[HSE06 on r2SCAN+rVV10 geometries] Hi⁺ bonded to O at the 180° domain boundary on the (010) plane in polar Pca2₁ HfO2, opposite tetragonal distortion in the two domains, polar layers in registry, Pbca at the wall, q = +1, defect at (0.25, 0.75, 0.25) in the paraelectric parent cell, 3-fold O site, areal defect density 1/(53 Å²) (remark: not checked against measurements; uncorrected for its images' field, which can attract the wall): energy of attraction between the defect and the domain wall (negative if they repel) = 0.014 eV, magnitude of the defect energy difference between the two domains = 0.005 eV
[transition-state theory on ωB97M-V//r2SCAN+rVV10] amorphous Al2O3 with 7.2×10¹⁴ OH/cm², reaction OH* + EtOH → OEt* + H2O (EtOH = ethanol), 1.11 nm² slab cell, gas phase at 10 Pa (remark: not checked against measurements; one patch of a glass that a learned potential made; the slab has a lower form): EA (Arrhenius) for volatile product desorption at 250 °C = 0.37 eV, log10 k_des (k_des in s⁻¹) for the gaseous product at 250 °C = 12.7
[detailed balance with unit sticking on RPBE//rev-vdW-DF2] adsorbed TaBr3 on Al-terminated Al3Ta(110) (remark: the same calculation in rev-vdW-DF2 missed its lab check on binding energies): base-10 logarithm of the desorption rate constant in s⁻¹ at 200 °C = -11.8, base-10 logarithm of the desorption rate constant in s⁻¹ at 300 °C = -6.5, base-10 logarithm of the desorption rate constant in s⁻¹ at 400 °C = -2.9
[PBEsol (partly with r2SCAN force constants) + T-matrix and Boltzmann transport] bixbyite In2O3 (Ia-3), S on O's site, neutral, 1e20 defects/cm³ (remark: the same calculation in r2SCAN missed its lab check): mean inverse phonon lifetime at 0.5 THz from defect-induced force-constant changes alone = 0.023 ns⁻¹, mean inverse phonon lifetime at 1 THz from defect-induced force-constant changes alone = 0.36 ns⁻¹, mean inverse phonon lifetime at 1.5 THz from defect-induced force-constant changes alone = 2.1 ns⁻¹, mean inverse phonon lifetime at 2 THz from defect-induced force-constant changes alone = 11 ns⁻¹, mean inverse phonon lifetime at 3 THz from defect-induced force-constant changes alone = 48 ns⁻¹, mean inverse phonon lifetime at 4 THz from defect-induced force-constant changes alone = 50 ns⁻¹
[HSE06 ΔSCF on r2SCAN+rVV10 geometries] bare Si(100), with buckled dimers (p(2×2)), N atom (in C4H13N2Si; bonded to 2 C and Si, and to Si of the surface) of reacted SiH(NMe2)3 (split into C4H13N2Si (on Si) and C2H6N (on Si)), coverage 0.85 per nm² (remark: not checked against measurements; other products may be lower): ΔBE(N 1s) vs. N bonded to 2 C and Si in SiH(NMe2)3(g) = 1.49 eV
[GGA-PBEsol] ZrNiH3 (Cmcm), r2SCAN structure, axes a < c < b: a-axis ρ₀λ figure of merit in the constant-mean-free-path approximation = 12.3 ×10⁻¹⁶ Ω m², ρλ along the b axis at constant λ = 17.2 ×10⁻¹⁶ Ω m², resistivity–mean free path product for transport along c, constant-λ approximation = 14.3 ×10⁻¹⁶ Ω m², ρ×λ figure of merit (constant mean free path, from the isotropic average of the conductivity tensor) = 14.3 ×10⁻¹⁶ Ω m²
[CCSD(T)//PBE0-D3(BJ)] gas-phase reaction TaCl → Ta + Cl (remark: spin-orbit coupling is treated only roughly; a ground state's spin is unsure; a large T1 diagnostic; the program warned about an electronic state): enthalpy of bond dissociation at 298 K = 380.6 kJ/mol
[transition-state theory on r2SCAN+rVV10 (no better than guessing on published processes)] bare Cu(111) surface relative to amorphous HfO2 with 6.7 OH nm⁻², initial uptake of HfCl4 after the inhibitor pyrrole (100 Pa; a full layer wherever it stays), precursor pressure of 10 Pa (remark: this method missed its lab check on sticking probabilities; first steps on ideal surfaces, not a film's selectivity; one patch of a glass that a learned potential made; this approach missed its lab check on selectivity; uptake on Cu(111) is rough; uptake on HfO2 is rough): log10(R_Cu(111)/R_HfO2) for uptake at 150 °C = 0.0
[PBE0-D3(BJ)//ωB97X-D3(BJ)] the gas-phase dissociative ionization e⁻ + HfCl3 → HfCl2 + Cl⁺ + 2 e⁻ (remark: not checked against measurements): 0 K thermochemical threshold energy = 18.21 eV
[r2SCAN on PBEsol geometries] cubic Mo (Im-3m, No. 229), substitutional S on the Mo site at the 1/2⟨111⟩ 71° mixed dislocation, 1/2⟨111⟩(110) slip system, dislocation line along ⟨111⟩, one defect every 8.1 Å along the dislocation (remark: this method missed its lab check in other metals): defect–dislocation interaction energy, with attraction counted as positive = 2.05 eV
[r²SCAN] a regular In-O bond near the interface of amorphous SiO2 on amorphous InGaZnO4 (model 2), 0.4 Å into the amorphous SiO2 from interface 1, total charge 0, reaction: among the atoms of In-O + H2, a step that breaks H-H and forms In-H and O-H (remark: one path at one site in one model; a more direct path may be much lower; only H's modes are counted; not checked against measurements): zero-point energy correction to the forward activation energy, with hydrogen = -0.006 eV, forward-barrier shift from zero-point motion with deuterium = -0.004 eV, ΔE_ZPE,rev (H) = -0.144 eV, ΔZPE of the reverse barrier with deuterium = -0.102 eV, zero-point energy correction to the reaction energy, with hydrogen = 0.137 eV, ΔZPE of reaction for D = 0.097 eV
[ωB97M-V//ωB97X-D3(BJ)] gas-phase dissociative ionization e⁻ + Ir(Me-amd)(C2H4)2 → Ir(C2H4)2 + Me-amd⁺ (rearranged) + 2 e⁻, Me-amd: N,N'-dimethylacetamidinato (remark: not checked against measurements): 0 K thermochemical threshold energy = 11.59 eV
[RPBE//rev-vdW-DF2] reaction Ni(Cp)* → Ni(cyclo[CCHCHCHCH])* + H* on Ni(111) (remark: this method puts whole depositions too far uphill): ΔrE for separately adsorbed species = 0.82 eV
[rev-vdW-DF2] Mo(PF3)3(a) → Mo(PF3)2(a) + PF3(a) at the Si-terminated Mo3Si(110) surface (remark: this method puts whole depositions too far uphill): ΔrE for separately adsorbed species = 0.13 eV
[r²SCAN] hexagonal Y3Ni7B2 (P6_3/mmc, No. 194): lattice parameter a = 5.061 Å, unit-cell edge length c = 14.191 Å [expt.: a = 5.128, c = 14.343 Å (298 K)]
[r2SCAN with semicore states] amorphous ternary oxide containing indium and zinc in a mole ratio of 1 to 2, O atom (bonded to 2 In and 2 Zn at 1.98 to 2.36 Å), quenched, defect-free, sample ID 1 (remark: such values missed their lab check; a learned potential made the glass): ¹⁷O quadrupolar coupling constant C_Q = 2.16 MHz
[PBE0-D3(BJ)/SMD//B3LYP-D4] aqueous cleavage of the Si-O bond of Si(OSi(OH)3)F2-OSi(OH)3 (a cluster model of SiO2) by F⁻, 3 additional explicit water molecules, 1 M etchant, associative mechanism (remark: this method missed its lab check; the change with temperature is unreliable): base-10 logarithm of the per-bond Eyring rate in s⁻¹ at 80 °C and an etchant concentration of 1 mol L⁻¹ = 4.5
[r2SCAN+rVV10] amorphous SiO2 with 4.1×10¹⁴ OH/cm², methanesulfonic acid adsorbed, 1.45 nm² supercell (remark: one patch of a glass that a learned potential made; the slab has a lower form): change in surface dipole moment per simulation cell upon adsorption (positive when its positive end faces outward) = -0.35 e Å, zero-point energy correction to the adsorption energy = 0.06 eV, harmonic adsorption entropy at 250 °C and 1 bar = -193 J/(mol K)
[HSE] missing oxygen atom in amorphous In-Ga-Zn oxide with In, Ga and Zn in the atomic ratio 2:3:1, simulation cell of 174 atoms, sample ID 2, Fermi level at the conduction band bottom, energies vs. ½O2 (remark: a learned potential made the glass; not checked against measurements; corrected for the glass's own relaxation): combined formation (lowest) and long-range migration energy, E_f + Eb, in the +2 charge state = 3.65 eV
[rev-vdW-DF2 on r2SCAN+rVV10 geometries] one Na atom on free-standing pristine monolayer h-BN, at 4% biaxial tension (remark: not checked against measurements): through-sheet diffusion barrier from where the atom lands = 8.40 eV
[rev-vdW-DF2] PF3 overlayer on δ-Ni2Si(100) with Ni termination (Miller indices for b < a < c), surface cell area 1.05 nm² (remark: not checked against measurements; at best metastable in rev-vdW-DF2; a forced packing, past saturation): mean adsorption energy per adsorbate at 6.7 per nm² (negative values mean binding) = -0.90 eV, mean adsorption energy per adsorbate at 7.6 per nm² (negative values mean binding) = -0.52 eV
[r2SCAN+rVV10//rev-vdW-DF2] the reaction Ta(NH3)I5* → Ta(NH3)I4* + I* on N-terminated ε-TaN(10-11) (remark: the same calculation in rev-vdW-DF2 missed its lab check): Ea from the adsorbed reactant = 0.02 eV
[PBEsol + transition-state theory with r2SCAN vibrations] W5Si3 (I4/mcm), 0.2 at.% excess Si (remark: the same calculation in r2SCAN missed its lab check on diffusion in compounds; leaves out a mechanism that could be faster; a lower path may exist): Arrhenius activation energy of the c-axis mass-transport diffusion coefficient of W (not the tracer coefficient) at 300 °C = 2.81 eV, log10 of the mass-transport (non-tracer) diffusion coefficient of W along the c axis in cm²/s at 100 °C = -41.2, log10 of the mass-transport (non-tracer) diffusion coefficient of W along the c axis in cm²/s at 300 °C = -27.9, log10 of the mass-transport (non-tracer) diffusion coefficient of W along the c axis in cm²/s at 400 °C = -24.3
[r2SCAN-D4//ωB97X-D3(BJ)] F atom elimination from SiFI2 upon gas-phase electron capture to leave the SiI2⁻ anion (remark: not checked against measurements): 0 K thermochemical threshold energy = 3.00 eV